Simulation summary

1. isolated neutral Ca–Pd diatomic system, pair energy minus the sum of the isolated-atom energies, lowest state found: scalar-relativistic MP2 (remark: not checked against measurements) pair interaction energy at an interatomic distance of 0.3 Å 6397.8 eV, pair interaction energy at an interatomic distance of 0.35 Å 4317.1 eV, pair interaction energy at an interatomic distance of 0.4 Å 3012.5 eV, pair interaction energy at an interatomic distance of 0.45 Å 2173.8 eV, pair interaction energy at an interatomic distance of 0.5 Å 1608.8 eV, pair interaction energy at an interatomic distance of 0.6 Å 932.0 eV
2. m-hafnium dioxide, tellurium incorporated on the oxygen sublattice, on O bonded to 4 Hf at 2.20 Å on average, magnetization 0 μB per cell at charge +4 and 1 μB per cell at charge +3: r²SCAN (remark: it has rearranged away from the named sites; one charge is never the lowest (negative U); an unsure charge correction; such energies were too low in their lab check) vertical emission energy for radiative electron capture at charge state +4 1.13 eV, vertical absorption energy for exciting an electron from the defect at charge +3 to the conduction band 3.98 eV
3. gaseous CoCl, name: cobalt monochloride: ωB97M-V without VV10//ωB97X-D3(BJ) (remark: not checked against measurements) mean static electronic polarisability 7.02 Å^3
4. gaseous NbS, name: niobium monosulfide: ωB97M-V//ωB97X-D3(BJ) E(cation//cation) − E(cation//neutral) -0.02 eV
5. the gas-phase ion-pair formation e⁻ + FeCpH(CO)2 → FeCp(CO)2⁺ + H⁻ + e⁻: r2SCAN-D4//ωB97X-D3(BJ) (remark: not checked against measurements; the double hybrid and the other functionals disagree) thermochemical threshold at 0 K 9.42 eV
6. Cl at the Σ27 (115) symmetric tilt grain boundary (tilt axis [11̄0]) in fcc Cu, 1 solute atom per 1.00 nm²: r²SCAN (remark: only its sign was checked against measurements) Δ(2γ_int) per solute atom in the Rice-Wang model, solute at its most stable site on either fracture surface (negative = embrittling) -3.63 eV, change in work of separation per unit area (solute at its most stable site on either fracture surface) -0.58 J/m2
7. single adsorbed tin atom on bare (0001)-oriented theta-TaN terminated by its tantalum plane: rev-vdW-DF2 nearest-neighbour distance to Ta at the saddle point for the most facile hop 2.88 Å, adatom height at the transition state of the easiest hop, relative to the clean surface's outermost atom 2.42 Å, net Bader charge at the saddle point of the lowest-energy hopping path -0.07 e, Hirshfeld spin moment (absolute value) of the diffusing adatom at the top of the lowest hopping barrier 0.00 μ_B
8. bare CoSi2(111), ending in a Si-Co-Si trilayer, C atom (in C2H5; bonded to 2 H and C, and to Si of the surface) of reacted GaEt3 (split into C4H10Ga (on Co and Si) and C2H5 (on Si)), coverage 0.91 per nm²: r2SCAN+rVV10 (remark: other products may be lower) C–H bond length 1.10 Å, length of the C–C bond 1.52 Å, d(C–Si_surf) 1.91 Å, vertical distance above the highest heavy atom of the adsorbate-free surface 1.9 Å
9. tetragonal molybdenum disilicide (MoSi₂) (I4/mmm), unsupported (001) film with a thickness of 0.78 nm, made, 6-atomic-layer slab, both surfaces Si-terminated, unrelaxed spacing of 1.29 Å to the subsurface Mo layer, T = 300 K, transport along [110]: RPBE on rescaled r2SCAN geometries (remark: not checked against measurements; very sensitive to the Fermi level) ballistic conductance per unit width at E − E_F = -0.2 eV 7.83 G₀/nm, ballistic conductance per unit width at E − E_F = -0.1 eV 5.27 G₀/nm, ballistic conductance per unit width at E − E_F = +0.1 eV 5.40 G₀/nm, ballistic conductance per unit width at E − E_F = +0.2 eV 6.54 G₀/nm
10. Si-N bond breaking by HF₂⁻ (aqueous, SiO_xN_y cluster model Si(OSiH₃)₂(NH₂)-NHSiH₃), associative attack at 1 molar etchant, with 3 more water molecules included explicitly: ωB97M-V/SMD//B3LYP-D4 (remark: this method missed its lab check; probably overstates the barrier, as another protonated group would leave first; ωB97M-V's Si-N barriers are far below those from measured etch rates) gas-phase electronic energy component of the Gibbs free energy of activation at 25 °C 16.2 kJ mol⁻¹, implicit-solvent correction to the activation free energy at 25 °C 25.0 kJ mol⁻¹, zero-point vibrational energy (ZPVE) contribution to the Gibbs energy of activation at 25 °C -1.5 kJ mol⁻¹, thermal enthalpy term in the activation free energy at 25 °C -3.7 kJ mol⁻¹, −TΔS contribution to ΔG‡ at 25 °C 7.9 kJ mol⁻¹
11. wurtzite AlN with 33.3% La on the cation sublattice, film orientation (0001), +3% biaxial strain, Al₃₂La₁₆N₄₈ simulation cell, one quasi-random structure: PBEsol (remark: not checked against measurements) longitudinal sound velocity v_33^D 6.83 km s⁻¹
12. rutile TiO2 with 2 Ga for Ti and 1 O vacancy in 8 formula units, lowest arrangement found, (110) film clamped to the lattice of IrO2, space group P1, the ideal rutile cell's axes a ≤ b, single domain at 0 K and fixed strain: PBEsol (remark: the same calculation in r2SCAN+rVV10 missed its lab check; for one orientation of the dopants; the cell is polar, so this may be a frozen ferroelectric's response; undoped rutile TiO2 comes out much too soft) out-of-plane dielectric constant between fields of ±1 MV/cm 88.3, change in out-of-plane polarization from 0 to 1 MV/cm, for the stiffer sign of the field 6.10 μC cm⁻², out-of-plane energy storage density at 1 MV/cm (stiffer polarity) 2.90 J/cm³